| Formula | Symmetry | Method | Plasma energy [eV] | Root mean square Fermi speed [×10⁶ m/s] | States of both spins at Fermi level [per eV per atom] | Electron phonon coupling lambda | Transport electron phonon coupling | Phonon energy below which half of the transport coupling lies [meV] |
|---|---|---|---|---|---|---|---|---|
| Pd2As | Cmc2_1 | r2SCAN | 2.9 | 0.43 | 0.28 | 0.59 | 0.64 | 5.7 |